ordered As2S1.5Se1.5 in Cm by r2SCAN+rVV10 (remark: doubtful: it includes the strain energy of another functional's geometry) → formation energy -0.1 eV/atom
GdScO3 in P-3m1 by r2SCAN (remark: doubtful: it includes the strain energy of another functional's geometry) → formation energy -3.6 eV/atom
ordered In0.5Al0.25Ga0.25P0.75As0.25 in Amm2, neutral V(P) (next to 1 Al, 1 Ga and 2 In), 32-atom supercell, referenced to the pure elements by LDA (remark: doubtful: it includes the strain energy of another functional's geometry) → formation energy 3.0 eV
ordered Hf0.75Zr0.25S1.25Se0.75 in Pm, P(S) (site 3 of 5), substituted fraction x = 1/10 by PBE (remark: doubtful: it includes the strain energy of another functional's geometry) → substitution energy 2.4 eV
2H-SiC in P63mc, (10-10) surface, 10.7 Å film, hydrogen-capped by PBEsol → electron affinity 2.4 eV
BP in P6_3/mmc, 2D form, layer count 5 by rev-vdW-DF2 → electron affinity 5.3 eV
cubic BaSnO3, neutral V(Ba), supercell of 35 atoms by PBEsol → net spin moment of the cell 1.958 μB, largest spin moment on one atom 0.100 μB
Nb2AsPO10 in P-4m2 by PBE → formation energy -2.2 eV/atom
Au2CuSn3 in P-6m2 by RPBE → density of states within about 0.4 eV of the Fermi level 0.329 states/eV per atom
Pb3Sn2S5 in C2/m, (010) face, film 8.8 angstroms in thickness by LDA → electron affinity 3.8 eV
NaLaZr2O6 in Imm2, Br(O) (site 2 of 3), substituted fraction x = 1/18 by r2SCAN → lattice constant a 5.798 Å, lattice constant b 8.430 Å, lattice constant c 5.732 Å, mean distance from the doped site to its 2 nearest neighbours 2.616 Å, change in volume per atom 3.612 %
MgSnO2 in Pm, neutral V(O) (site 4 of 6), supercell of 24 atoms by HSE06@PBE → calculated widest gap near the Fermi level 0.497 eV, calculated gap between filled and empty levels 0.497 eV